{"compound": "rs-GaN with 16.7 cation% Li and 16.7 cation% Ta", "system": "relaxed lattice parameters and positions (zero stress), one Ga32Li8Ta8N48 SQS, no configurational averaging", "method": "r²SCAN+rVV10", "effective coordination number of Ga": 5.5, "mean bond length of Ga [Å]": 2.094, "effective coordination number of Ta": 5.5, "mean bond length of Ta [Å]": 2.070, "effective coordination number of Li": 5.8, "mean bond length of Li [Å]": 2.205}
{"compound": "single Zn atom adsorbed at an A-type, square-microfaceted step of Cu(111)", "method": "transition-state theory on RPBE with r²SCAN+rVV10's prefactor", "remark": "the same calculation in r2SCAN+rVV10 missed its lab check on barriers", "rate per path of hopping along the step's foot (25 °C) [s⁻¹]": 1.1e+09, "rate per path of hopping along the step's foot (100 °C) [s⁻¹]": 5.4e+09, "rate per path of hopping along the step's foot (250 °C) [s⁻¹]": 3.5e+10, "rate per path of hopping along the step's foot (400 °C) [s⁻¹]": 9.7e+10}
{"compound": "adsorbed ClF3 on bare Pd(111)", "system": "coverage 0.95 per nm², reacted: split into Cl (on Pd) and 3 × F (on Pd), 3 Cl-F bonds opened", "method": "rev-vdW-DF2", "shortest bond from adsorbate Cl to surface Pd [Å]": 2.42}
{"compound": "amorphous InGaO_x (In/Ga = 1/5)", "system": "Ga atom (bonded to 5 O; 3.25 Å from the defect) at interstitial H (charge -1; as a hydroxyl; nearest metals Ga at 2.2 Å, Ga at 2.3 Å, In at 2.7 Å, Ga at 3.3 Å and Ga at 3.6 Å)", "method": "HSE06 on r²SCAN geometries", "remark": "such values missed their lab check; a learned potential made the glass; the structure isn't a minimum in HSE06; it may ionize in a larger cell; metals trap two of the electrons, and in HSE06 such forms are almost never as stable as charge +1", "quadrupole coupling C_Q of ⁷¹Ga [MHz]": 15.8}
{"compound": "monoclinic HfO2", "space_group": "P2_1/c, No. 14", "system": "lithium in an interstitial position complexed with carbon at the oxygen position (Li_i–C_O), charge 0, spin 1/2, on the O site with 4 Hf at a mean 2.20 Å, about C1 symmetry, nucleus: O with 3 Hf at 2.07 to 2.17 Å and 1 Li at 2.08 Å, 2.79 Å from the atom with the most spin", "method": "HSE06", "isotropic ¹⁷O hyperfine coupling a [MHz]": -8.45, "axial ¹⁷O hyperfine coupling b (A∥ = a + 2b) [MHz]": -3.10, "quadrupole coupling eQVzz/h of ¹⁷O [MHz]": 1.32, "field-gradient asymmetry η": 0.52, "net spin on the atom (in its Voronoi cell) [electrons]": 0.019, "net s spin on the atom (in its PAW sphere) [electrons]": 0.001}
{"compound": "Th diffusion along the coincidence interface of Ir(111) with N-terminated wurtzite AlN(000-1)", "system": "matched at 4:3 surface cells, rotated by 30°, AlN strained by 1% and 1%", "method": "r²SCAN", "remark": "this method missed its lab check; an idealized interface", "segregation energy from its most stable site in bulk Ir (negative if bound) [eV]": -4.67}
{"compound": "CH3CH2I* → CH2CH2I* + H* on Ru(0001) precovered with 1.3 hfac nm⁻²", "system": "1.59 nm² cell, hfac: hexafluoroacetylacetonate", "method": "harmonic transition-state theory on r²SCAN+rVV10//rev-vdW-DF2", "remark": "the same calculation in rev-vdW-DF2 missed its lab check on clean surfaces' barriers; may be too fast, as any rise to the separated fragments isn't counted; a reactant or product has no intact minimum; further bonds break past the saddle", "log10 of the forward rate constant in s⁻¹ (200 °C)": 11.0, "log10 of the forward rate constant in s⁻¹ (300 °C)": 11.4, "log10 of the forward rate constant in s⁻¹ (400 °C)": 11.7}
{"compound": "beta-Si3N4", "space_group": "P63/m", "system": "Al on Si's site next to B on Si's site, in its lowest form at each charge", "method": "HSE06", "remark": "the pair may not be bound; not checked against measurements", "change in formation energy at a hydrostatic volume change of -1.5% (charge -2, Fermi level at the valence band top) [meV]": -51, "change in formation energy at a hydrostatic volume change of +1.5% (charge -2, Fermi level at the valence band top) [meV]": 43, "change in formation energy at -2% biaxial strain in the (001) plane (charge -2, Fermi level at the valence band top) [meV]": -190, "change in formation energy at +2% biaxial strain in the (001) plane (charge -2, Fermi level at the valence band top) [meV]": 104, "change in formation energy at -1% strain under uniaxial stress along [100] in the most favourable orientation (charge -2, Fermi level at the valence band top) [meV]": -45, "change in formation energy at +1% strain under uniaxial stress along [100] in the most favourable orientation (charge -2, Fermi level at the valence band top) [meV]": -4}